{"formula": "HgZn2PI3", "sg": "Pm", "xc": "TASK", "calculated smallest direct gap [eV]": 2.575}
{"formula": "BiCa3BaTe2Br", "sg": "Immm", "xc": "PET-OMat-S (machine-learned potential)", "volume [Å³/atom]": 36.1}